DFT results

- the first intermediate in the aqueous cleavage of the Ge-N bond of GeF3-NHGe(OH)3 (a cluster model of the oxidised surface of a nitride of Ge) by F⁻, 3 further explicit waters, etchant at 1 mol/L, associative path; at this point: adduct: ωB97M-V/SMD//B3LYP-D4 bond order (Wiberg) of the Ge–N linkage to the departing fragment 0.84, central Ge atomic charge (IAO) 1.85 e, charge of the departing N atom in the intrinsic atomic orbital basis -1.10 e
- transition state 2 for Ge-N bond breaking by aqueous H3PO4 in the oxidized Ge-nitride surface model cluster GeF3-NH2, 3 further explicit waters, etchant at 1 mol/L, associative path; at this point: Ge-O forms: ωB97M-V/SMD//B3LYP-D4 bond order (Wiberg) of the Ge–N linkage to the departing fragment 0.55, central Ge atomic charge (IAO) 1.87 e, charge of the departing N atom in the intrinsic atomic orbital basis -0.75 e, WBI of the forming Ge–O bond 0.04